Calculations on wurtzite-structure AlN containing 16.7 at.% magnesium and 16.7 at.% tin relative to total cations (fully relaxed, single Al32Mg8Sn8N48 SQS) with r²SCAN+rVV10 (remark: this method missed its lab check) yield a kt2 (electromechanical coupling) of 7.9 %. With DFT (PBEsol), we obtain for gadolinium-doped wurtzite GaN (16.7% of cation sites) ((0001) film, -2% biaxial strain, one Ga40Gd8N48 SQS) (remark: not checked against measurements) a kt2 (electromechanical coupling) of 1.6 %.